{"formula": "CaSb3", "sg": "#12", "case": "neutral vacant Ca site, in the antimony-rich limit, using a cell of 32 atoms", "xc": "PBEsol", "formation enthalpy [eV]": 1.11}
{"formula": "ZrCrB", "sg": "#129", "case": "neutral vacant Cr site, 24-site supercell, all Δμ = 0 relative to the elemental phases", "xc": "LDA", "remark": "doubtful: it includes the strain energy of another functional's geometry", "formation enthalpy [eV]": 3.17}
{"formula": "hilgardite-1A (Ca2H2B5O10Cl)", "sg": "P1", "case": "neutral H vacancy (site 1 of 2), 40-atom cell, from the pure elements", "xc": "HSE06", "remark": "doubtful: it includes the strain energy of another functional's geometry", "formation enthalpy [eV]": 3.08}
{"formula": "NaHgF3", "sg": "R3c", "case": "neutral Na vacancy, 40-atom cell, from the pure elements", "xc": "MACE-MPA-0 (machine-learned potential)", "formation enthalpy [eV]": 4.75}
{"formula": "Ta4CoP", "sg": "#124", "case": "neutral H interstitial, 24-site supercell, all Δμ = 0 relative to the elemental phases", "xc": "MACE-MPA-0 (machine-learned potential)", "formation enthalpy [eV]": -0.18}
{"formula": "Cd3Zn4S7", "sg": "Cm", "case": "neutral S interstitial, 28-atom cell, from the pure elements", "xc": "PET-OMat-S (machine-learned potential)", "formation enthalpy [eV]": 1.61}
{"formula": "LaAu4AgGa2", "sg": "#166", "case": "neutral La self-interstitial, 32-site supercell, all Δμ = 0 relative to the elemental phases", "xc": "HSE06", "remark": "doubtful: it includes the strain energy of another functional's geometry", "formation enthalpy [eV]": 1.48}
{"formula": "GdPd2O4", "sg": "#88", "case": "neutral vacant Gd site, 28-site supercell, all Δμ = 0 relative to the elemental phases", "xc": "HSE06", "remark": "doubtful: it includes the strain energy of another functional's geometry", "formation enthalpy [eV]": 13.11}
{"formula": "CaAgCu4", "sg": "#216", "case": "neutral Cu antisite on the Ag site, 24-site supercell, all Δμ = 0 relative to the elemental phases", "xc": "r2SCAN+SOC", "remark": "doubtful: it includes the strain energy of another functional's geometry", "formation enthalpy [eV]": 0.50}
{"formula": "LaAg2Al2", "sg": "#129", "case": "neutral vacant Al site (5-fold site), 40-site supercell, all Δμ = 0 relative to the elemental phases", "xc": "MACE-MPA-0 (machine-learned potential)", "formation enthalpy [eV]": 1.31}
{"formula": "In2GaAl3Sb6", "sg": "#115", "case": "neutral vacant In site, 24-site supercell, all Δμ = 0 relative to the elemental phases", "xc": "r²SCAN", "formation enthalpy [eV]": 2.97}
{"formula": "Hf6Ir5Rh", "sg": "#2", "case": "neutral vacant Ir site (next to 8 Hf, 4 Ir and 2 Rh), 24-site supercell, all Δμ = 0 relative to the elemental phases", "xc": "HSE06", "remark": "doubtful: it includes the strain energy of another functional's geometry", "formation enthalpy [eV]": 2.80}
{"formula": "WMo11", "sg": "#71", "case": "neutral vacant Mo site (site 1 of 5), in the tungsten-rich limit, using a cell of 24 atoms", "xc": "PBEsol", "formation enthalpy [eV]": 3.24}
{"formula": "Hf8Ga2C3N3", "sg": "#164", "case": "neutral vacant Hf site (next to 3 N), 48-site supercell, all Δμ = 0 relative to the elemental phases", "xc": "SevenNet-l3i5 (machine-learned potential)", "formation enthalpy [eV]": 2.36}
{"formula": "ordered BiSbSe0.5Te2.5", "sg": "#12", "case": "neutral F interstitial, 30-site supercell, all Δμ = 0 relative to the elemental phases", "xc": "optB88-vdW", "remark": "doubtful: it includes the strain energy of another functional's geometry", "formation enthalpy [eV]": -2.12}
{"formula": "SrCaHf2O6", "sg": "Imm2", "case": "neutral O interstitial, 30-atom cell, from the pure elements", "xc": "r²SCAN", "formation enthalpy [eV]": 0.88}
{"formula": "Hf3C2Sb", "sg": "#194", "case": "neutral C self-interstitial, 36-site supercell, all Δμ = 0 relative to the elemental phases", "xc": "PET-OMat-S (machine-learned potential)", "formation enthalpy [eV]": 2.15}
{"formula": "La2AgAl7", "sg": "#99", "case": "neutral vacant Al site (site 4 of 5), 40-site supercell, all Δμ = 0 relative to the elemental phases", "xc": "rev-vdW-DF2", "remark": "doubtful: it includes the strain energy of another functional's geometry", "formation enthalpy [eV]": 1.06}
{"formula": "Ca3Zn", "sg": "#63", "case": "neutral vacant Ca site (6-fold site), in the calcium-rich limit, using a cell of 24 atoms", "xc": "PBEsol", "formation enthalpy [eV]": 1.37}
{"formula": "Sr2Au3Zn4Sn", "sg": "P-4m2", "case": "neutral Au vacancy (4-fold site), 30-atom cell, from the pure elements", "xc": "r²SCAN", "formation enthalpy [eV]": 1.06}
{"formula": "SrAg8Ga4", "sg": "#12", "case": "neutral vacant Ag site (14-fold site), 26-site supercell, all Δμ = 0 relative to the elemental phases", "xc": "r2SCAN+SOC", "remark": "doubtful: it includes the strain energy of another functional's geometry", "formation enthalpy [eV]": 0.51}
{"formula": "Cu2Cr3SbS8", "sg": "R-3m", "case": "neutral Cu vacancy, 28-atom cell, from the pure elements", "xc": "r2SCAN+rVV10", "remark": "doubtful: it includes the strain energy of another functional's geometry", "formation enthalpy [eV]": 1.40}
{"formula": "ordered Zr3In0.5Al0.5", "sg": "#200", "case": "neutral Al antisite on the In site, 32-site supercell, all Δμ = 0 relative to the elemental phases", "xc": "LDA", "remark": "doubtful: it includes the strain energy of another functional's geometry", "formation enthalpy [eV]": 0.25}
{"formula": "Hf2RuSi2", "sg": "#12", "case": "neutral vacant Hf site (16-fold site), 30-site supercell, all Δμ = 0 relative to the elemental phases", "xc": "LDA", "remark": "doubtful: it includes the strain energy of another functional's geometry", "formation enthalpy [eV]": 4.10}
{"formula": "Ba3SnO", "sg": "#74", "case": "neutral vacant Ba site (12-fold site), 30-site supercell, all Δμ = 0 relative to the elemental phases", "xc": "r²SCAN", "formation enthalpy [eV]": 1.90}
{"formula": "Sc7AlN8", "sg": "Pmmm", "case": "neutral N vacancy (site 3 of 4), 32-atom cell, from the pure elements", "xc": "MACE-MPA-0 (machine-learned potential)", "formation enthalpy [eV]": 3.52}
{"formula": "Y4O", "sg": "#221", "case": "neutral vacant Y site (12-fold site), in the yttrium-rich limit, using a cell of 35 atoms", "xc": "HSE06", "remark": "doubtful: it includes the strain energy of another functional's geometry", "formation enthalpy [eV]": 0.90}
{"formula": "Ga7PSb6", "sg": "#1", "case": "neutral vacant Ga site (site 6 of 7), 28-site supercell, all Δμ = 0 relative to the elemental phases", "xc": "PBEsol", "formation enthalpy [eV]": 1.85}
{"formula": "HfSnGe2O8", "sg": "#12", "case": "neutral vacant O site (next to 2 Ge and 1 Sn), 36-site supercell, all Δμ = 0 relative to the elemental phases", "xc": "MACE-MPA-0 (machine-learned potential)", "formation enthalpy [eV]": 3.91}
{"formula": "ordered GaP0.875As0.125", "sg": "#146", "case": "neutral As antisite on the Ga site (site 3 of 4), 32-site supercell, all Δμ = 0 relative to the elemental phases", "xc": "HSE06", "remark": "doubtful: it includes the strain energy of another functional's geometry", "formation enthalpy [eV]": 1.71}
{"formula": "MgSc2Pd3", "sg": "#123", "case": "neutral vacant Pd site (next to 4 Mg, 6 Pd and 4 Sc), 24-site supercell, all Δμ = 0 relative to the elemental phases", "xc": "r²SCAN", "formation enthalpy [eV]": 2.01}
{"formula": "HfCu2Al", "sg": "#194", "case": "neutral vacant Cu site, 32-site supercell, all Δμ = 0 relative to the elemental phases", "xc": "r²SCAN", "formation enthalpy [eV]": 1.40}